crystal  symmetry  theory  remark  semilocal E_g(surface)/E_g(bulk) [%]
monoclinic InMg₄SbTe₄  No. 8  derived from a search for surface states (r2SCAN)  may differ on a face or cut of like energy  98
tetragonal BeCdTe₂  No. 92  derived from a search for surface states (r2SCAN+rVV10)  -  100
orthorhombic zinc sulfate (ZnSO₄)  No. 19  derived from a search for surface states (r2SCAN)  -  89
monoclinic AsClO₄Sr₂  No. 14  derived from a search for surface states (r2SCAN)  may differ on a face or cut of like energy  99